First-principles data

Compound, Symmetry, Theory, Remark, Highest-frequency Γ mode without LO–TO splitting [cm-1]
CuBr3, R-3m, PET-OMAD-S (machine-learned potential), without LO-TO splitting, 175